Q: What does DFT-r2SCAN give for Sc2CuO4 in #11?
A: The theoretical density is 4.36 g cm⁻³, the formation energy ΔE_cp relative to the most competing phases is 141 meV per atom and the E_coh is 6.16 eV/atom.

Task: estimate the r2SCAN+rVV10 result for Zn3In2N4 in P63/mmc.
Answer: theoretical density 6.65 g cm⁻³, formation energy ΔE_cp relative to the most competing phases 65 meV per atom, E_coh 3.32 eV/atom and D(E_F) 0.00 per eV per atom